Simulation summary

Q: What does r²SCAN give for a Ga atom (bonded to 5 O; 3.95 Å from the defect) at interstitial H (charge -1; as a hydroxyl; nearest metals Ga at 2.4 Å, Ga at 2.5 Å, Ga at 2.7 Å, Ga at 3.3 Å and Ga at 3.3 Å) in amorphous-phase Ga2O3 (remark: such values missed their lab check; a learned potential made the glass; metals trap two of the electrons; includes a lasting rearrangement of the glass)?
A: The quadrupole coupling C_Q of ⁷¹Ga is -15.8 MHz and the field-gradient asymmetry η is 0.42.

Q: What does r2SCAN with semicore states give for a Ga atom (bonded to 4 O at 1.80 to 1.90 Å) (the lower in coupling of 2 such) in amorphous Ga-Zn oxide (Ga:Zn = 2:1) (defect-free, quenched sample 5) (remark: such values missed their lab check; a learned potential made the glass)?
A: The quadrupole coupling C_Q of ⁷¹Ga is 21.6 MHz.

Q: What does r²SCAN give for a Ga atom (bonded to 4 O; 3.69 Å from the defect) at an O vacancy (charge +2; the missing O was bonded to 3 Ga; nearest metals Ga at 1.8 Å, Ga at 2.0 Å, Ga at 2.4 Å, Ga at 3.2 Å and Ga at 3.2 Å) in amorphous GaZnO_x (Ga/Zn = 5/1) (remark: such values missed their lab check; a learned potential made the glass)?
A: The quadrupole coupling C_Q of ⁷¹Ga is 18.4 MHz and the field-gradient asymmetry η is 0.50.

Task: estimate the LAK on r2SCAN geometries result for a Ga atom (bonded to 4 O; 3.50 Å from the defect) at an O vacancy holding one H (charge -1; as H on metal; the missing O was bonded to 3 Ga; nearest metals Ga at 1.8 Å, Ga at 1.8 Å, Ga at 2.6 Å, Ga at 3.4 Å and Ga at 3.5 Å) in amorphous In-Ga oxide (In:Ga = 1:5) (remark: such values missed their lab check; a learned potential made the glass; metals trap two of the electrons, and in HSE06 such forms are almost never as stable as charge +1; includes a lasting rearrangement of the glass).
Answer: quadrupole coupling C_Q of ⁷¹Ga 18.4 MHz

Task: estimate the LAK on r2SCAN geometries result for a Ga atom (bonded to 5 O; 3.72 Å from the defect) at an O vacancy holding one H (charge -1; as H on metal; the missing O was bonded to 2 In and 2 Ga; nearest metals In at 1.8 Å, Ga at 2.0 Å, In at 2.1 Å, Ga at 2.5 Å and Ga at 3.7 Å) in amorphous InGaO_x (In/Ga = 1/2) (remark: such values missed their lab check; a learned potential made the glass; metals trap two of the electrons, and in HSE06 such forms are almost never as stable as charge +1).
Answer: quadrupole coupling C_Q of ⁷¹Ga -15.9 MHz

Q: What does HSE06 on r2SCAN geometries give for a Ga atom (bonded to 4 O; 3.02 Å from the defect) at interstitial H (charge +1; as a hydroxyl; nearest metals Ga at 2.3 Å, Ga at 2.4 Å, Ga at 2.7 Å, Ga at 3.0 Å and Ga at 3.0 Å) in amorphous In-Ga-Zn oxide (In:Ga:Zn = 1:4:1) (remark: such values missed their lab check; a learned potential made the glass)?
A: The quadrupole coupling C_Q of ⁷¹Ga is 12.5 MHz.